Simulation summary

crystal	symmetry	functional	remark	formation energy referenced to the Cmmm phases of Mg3ZnS4 and Mg3ZnSe4 [meV/atom]
Mg3ZnSeS3	Amm2, orthorhombic	r²SCAN	doubtful: it includes the strain energy of another functional's geometry	15.31
Mg3ZnSe2S2	Cmmm, orthorhombic	r²SCAN	doubtful: it includes the strain energy of another functional's geometry	25.24